Simulation summary

HSE06 on r2SCAN geometries gives a Ga atom (bonded to 4 O; 3.34 Å from the defect) at interstitial H (charge -1; as H on metal; nearest metals Zn at 1.6 Å, In at 2.0 Å, Ga at 2.9 Å, Ga at 3.1 Å and In at 3.3 Å) in amorphous InGaZnO4 with a low mass density of 5.24 g cm⁻³ (remark: such values missed their lab check; a learned potential made the glass; usually not the lowest form at this charge) a nuclear quadrupole coupling constant C_Q of ⁷¹Ga of -20.1 MHz.